DFT results

Crystal  Case  Method  Remark  Vertical emission energy for radiative capture of a hole by the defect in charge state -3 [eV]  Optical ionization energy (vertical) for hole detrapping from charge -2 [eV]
monoclinic hafnium dioxide  Ir substitutional on Hf, total magnetization (μB): 1 for q = -2, 0 for q = -3  HISS  one charge is never the lowest (negative U); the host also self-traps holes; such values missed their lab check  3.94  6.14